Formula & Space group & System & Method & Remark & Electron affinity (EA) [eV] \\
\hline
Sc$_{2}$S$_{3}$ (scandium(III) sulfide) & R-3c & (10-10) face, film 7.4 angstroms in thickness & DFT-PBEsol & - & 4.64 \\
Bi$_{2}$Se$_{2}$Te & - & S-for-Se substitution (3-fold site) in a sheet, dopant: S, 7.14% & DFT-PBEsol & doubtful & 4.55 \\
CsVMo2O8 & P-3m1 & (10-10) surface, 4.9 Å film & DFT-r2SCAN & - & 4.67 \\
Bi$_{2}$Sc$_{2}$Sb$_{2}$Te$_{9}$ & - & neutral Sb-on-Sc antisite defect (site 1 of 2) in a sheet, supercell of 30 atoms & DFT-r2SCAN & doubtful & 4.22 \\
ordered Cd$_{0.2}$Zn$_{0.8}$Se$_{0.6}$Te$_{0.4}$(010) surface & Imm2 & film 4.2 angstroms in thickness & N12-SX & - & 2.82 \\
KNaHg2Br6 & R-3 & (11-20) surface, 7.1 Å film & DFT-r2SCAN & - & 4.03 \\
ordered Hg$_{0.2}$Zn$_{0.8}$Te(100) surface & Imm2 & film 8.7 angstroms in thickness & HSE03 & - & 3.46 \\
ordered Sr$_{0.5}$Ca$_{0.5}$Te$_{2}$(100) surface & P4/nbm & film 10.3 angstroms in thickness & DFT-r2SCAN & - & 3.84 \\
Mg$_{2}$SeI$_{2}$ & R-3m & ultrathin sheet, layer count 1 & r2SCAN+D3(BJ) & - & 3.22 \\
CuLaSrSe$_{3}$(010) surface & P2$_{1}$/m & film 10.3 angstroms in thickness & WC & - & 3.74 \\
PbO2 & - & (110) film, about 9 Å thick, with S for the outermost O & DFT-HSE06 & - & 5.99 \\
CoCaF$_{4}$(101) surface & I4$_{1}$/a & film 9.4 angstroms in thickness & N12 & - & 3.84 \\